First-principles data

[r2SCAN+rVV10 on rescaled r2SCAN geometries] Ru (ruthenium metal) in P6₃/mmc, O–vacancy complex, O next to 3 Ru, including the vacancy's formation, O taken from H2O with release of H2 (remark: not checked against measurements): solution energy (without zero-point energy) = 3.91 eV, solution energy (with zero-point energy from r2SCAN) = 3.69 eV